DFT results

r²SCAN+rVV10 run on F-terminated Si(100)-(2×1) (one F per dimer atom), Ga atom (in C2H6Ga; bonded to 2 C, and to Si of the surface) of reacted GaMe3 (split into C2H6Ga (on Si) and CH3 (on Si)), coverage 0.85 per nm² (remark: other products may be lower) finished: length of the Ga–C bond = 1.95 Å, Ga–Si bond length to the surface = 2.43 Å, perpendicular height above the outermost heavy atom of the adsorbate-free substrate = 0.9 Å